DFT results

Crystal & Case & Method & Remark & H dissociation energy to interstitial H 4.7 Å into a-InGaZnO4, E_F at the VBM of a-InGaZnO4 [eV] \\
\hline
Ga vacancy with extra H near the interface of a-Al2O3 deposited on a-InGaZnO4 & 2.2 Å into the amorphous InGaZnO4 from interface 1 & r2SCAN & one site in one model; includes a wider rearrangement of the stack; the passivant doesn't stay bonded at the defect; an unsure charge correction; not checked against measurements & 0.08 \\